Calculated properties

| Crystal | Space group | System | Theory | Remark | Result |
|---|---|---|---|---|---|
| metathesis reaction ReCl<sub>5</sub> + BH<sub>3</sub> → ReHCl<sub>4</sub> + BH<sub>2</sub>Cl in the gas phase | - | - | r2SCAN-D4//ωB97X-D3(BJ) | not checked against measurements; strong spin-orbit coupling is left out | enthalpy change from reactants to products at 298 K -33.4 kJ/mol |
| amorphous Ga-Zn-O with Ga:Zn = 1:2 | - | Ga atom (neighbours O at 1.90, 1.91, 1.97 and 2.08 Å; H at 1.59 Å; nearest metal Ga at 2.90 Å; 1.59 Å from the defect) at an O vacancy holding two H (charge +2; as one H on metal and a hydroxyl; the missing O was bonded to 2 Ga and 1 Zn; nearest metals Ga at 1.9 Å, Ga at 1.9 Å, Ga at 2.9 Å, Zn at 3.0 Å and Zn at 3.3 Å) | r2SCAN | not checked against measurements; a learned potential made the glass; without the cell's charged background, about 0.2 eV higher per unit of positive charge; with the core hole its sign may differ | initial-state Ga 1s core-level shift (CLS) from the mean Ga binding energy in the defect-free film 0.30 eV; initial-state Ga 1s core-level binding energy shift relative to the same atom in the defect-free structure 0.10 eV |
| silicon | - | Co at an interstitial site adjacent to substitutional In (Co<sub>i</sub>–In<sub>Si</sub>), charge 0, spin 1, about C3v symmetry, nucleus: In with 4 Si at 2.47 to 2.59 Å and 1 Co at 2.57 Å, part of the defect, 2.57 Å from the atom with the most spin | PBEsol on HSE06 geometries | - | N↑ − N↓ in the atom's Voronoi cell 0.104 electrons |
| TiC | Fm-3m | Ir migration by the vacancy mechanism, on C's site, paired with a vacancy of C, rich limits set by the pure elements or spontaneous vacancies, ignoring other compounds | RPBE on r2SCAN geometries | the same calculation in r2SCAN missed its lab check; diffusion in real samples may be far faster | activation energy of diffusion with equilibrium vacancies, Ti-rich 1.77 eV; activation energy of diffusion with equilibrium vacancies, C-rich 2.27 eV |